Calculated properties

According to HSE06 on r²SCAN geometries, a Zn atom (bonded to 4 O; 2.72 Å from the defect) at an O vacancy holding one H (charge +1; as H on metal; the missing O was bonded to 3 Zn; nearest metals Zn at 1.7 Å, Zn at 1.8 Å, Zn at 2.7 Å, Zn at 2.9 Å and Zn at 3.2 Å) in amorphous In-Zn oxide (In:Zn = 1:2) (remark: such values missed their lab check; a learned potential made the glass) has a zinc-67 quadrupolar coupling C_Q of 30.6 MHz.

At the r²SCAN level, a Zn atom (bonded to 4 O at 1.94 to 2.01 Å) (the lower in coupling of 2 such) in a-GaZnO (Ga:Zn = 1:1) (undefected host, quenched structure no. 8) (remark: such values missed their lab check; a learned potential made the glass) shows a zinc-67 quadrupolar coupling C_Q of -13.7 MHz and a η (EFG) of 0.52.

According to LAK on r²SCAN geometries, a Zn atom (bonded to 4 O and 1 H; to 4 O without the defect; 2.16 Å from the defect) at interstitial H (charge -1; as H on metal; nearest metals Zn at 1.6 Å, Zn at 1.9 Å, In at 2.0 Å, Zn at 2.2 Å and In at 3.4 Å) in a-InGaZnO (In:Ga:Zn = 5:1:6) (remark: such values missed their lab check; a learned potential made the glass; usually not the lowest form at this charge) has a zinc-67 quadrupolar coupling C_Q of -9.2 MHz.

According to r²SCAN, a Zn atom (bonded to 4 O at 1.95 to 2.00 Å) (the higher in coupling of 2 such) in a-InZnO (In:Zn = 1:1) (undefected host, quenched structure no. 7) (remark: such values missed their lab check; a learned potential made the glass) has a zinc-67 quadrupolar coupling C_Q of 17.2 MHz and a η (EFG) of 0.86.

At the r²SCAN level, a Zn atom (bonded to 4 O at 1.95 to 2.14 Å) in amorphous In-Zn oxide (In:Zn = 2:1) (defect-free, quenched sample 7) (remark: such values missed their lab check; a learned potential made the glass) shows a zinc-67 quadrupolar coupling C_Q of 32.9 MHz and a η (EFG) of 0.57.

According to LAK on r²SCAN geometries, a Zn atom (bonded to 4 O; 2.84 Å from the defect) at an O vacancy (charge 0; the missing O was bonded to 1 Ga and 3 Zn; nearest metals Zn at 1.4 Å, Ga at 1.7 Å, Zn at 2.5 Å, Zn at 2.7 Å and Zn at 2.8 Å) in a-GaZnO (Ga:Zn = 1:2) (remark: such values missed their lab check; a learned potential made the glass) has a zinc-67 quadrupolar coupling C_Q of -17.9 MHz.

At the r²SCAN level, a Zn atom (bonded to 3 O and 1 H; to 4 O without the defect; 1.97 Å from the defect) at an O vacancy holding one H (charge +1; as H on metal; the missing O was bonded to 4 Zn; nearest metals Zn at 1.9 Å, Zn at 2.0 Å, Zn at 2.0 Å, Zn at 2.6 Å and In at 3.0 Å) in a-InZnO (In:Zn = 1:5) (remark: such values missed their lab check; a learned potential made the glass) shows a zinc-67 quadrupolar coupling C_Q of 35.3 MHz and a η (EFG) of 0.57.

According to LAK on r²SCAN geometries, a Zn atom (bonded to 3 O and 1 H; to 4 O without the defect; 1.65 Å from the defect) at an O vacancy with one H 2.9 Å away (charge -1; as H on metal; the missing O was bonded to 1 Ga and 2 Zn; the metals nearest to the vacant site are Ga at 1.5 Å, Zn at 1.7 Å, Zn at 1.8 Å, Zn at 2.7 Å and Ga at 3.3 Å) in a-InGaZnO (In:Ga:Zn = 1:3:6) (remark: such values missed their lab check; a learned potential made the glass; metals trap two of the electrons, and in HSE06 such forms are almost never as stable as charge +1) has a zinc-67 quadrupolar coupling C_Q of 19.1 MHz.

According to LAK on r²SCAN geometries, a Zn atom (bonded to 4 O; 3.52 Å from the defect) at an O vacancy with one H 4.6 Å away (charge +1; as H on metal; the missing O was bonded to 1 In and 3 Zn; the metals nearest to the vacant site are Zn at 1.9 Å, Zn at 2.3 Å, In at 2.6 Å, Zn at 2.9 Å and Ga at 3.2 Å) in amorphous InGaZnO4 (cooled at 270 K/ps) (remark: such values missed their lab check; a learned potential made the glass; includes a lasting rearrangement of the glass) has a zinc-67 quadrupolar coupling C_Q of -9.1 MHz.

At the r²SCAN level, a Zn atom (bonded to 4 O at 1.92 to 2.10 Å) in amorphous In-Ga-Zn oxide (In:Ga:Zn = 1:1:4) (defect-free, quenched sample 5) (remark: such values missed their lab check; a learned potential made the glass) shows a zinc-67 quadrupolar coupling C_Q of 23.0 MHz and a η (EFG) of 0.23.

At the HSE06 on r²SCAN geometries level, a Zn atom (bonded to 4 O; 3.32 Å from the defect) at an O vacancy with one H 2.1 Å away (charge -1; as H on metal; the missing O was bonded to 3 In; the metals nearest to the vacant site are In at 1.8 Å, In at 2.1 Å, In at 2.5 Å, In at 3.7 Å and In at 3.7 Å) in a-InGaZnO (In:Ga:Zn = 3:1:2) (remark: such values missed their lab check; a learned potential made the glass; the structure isn't a minimum in HSE06; it may ionize in a larger cell; metals trap two of the electrons, and in HSE06 such forms are almost never as stable as charge +1) shows a zinc-67 quadrupolar coupling C_Q of 25.2 MHz.

At the r²SCAN level, a Zn atom (bonded to 4 O; to 5 O without the defect; 2.54 Å from the defect) at an O vacancy (charge +2; the missing O was bonded to 4 Zn; nearest metals Zn at 2.1 Å, Zn at 2.4 Å, Zn at 2.5 Å, Zn at 2.5 Å and Zn at 3.0 Å) in a-GaZnO (Ga:Zn = 1:5) (remark: such values missed their lab check; a learned potential made the glass) shows a zinc-67 quadrupolar coupling C_Q of -7.7 MHz and a η (EFG) of 0.87.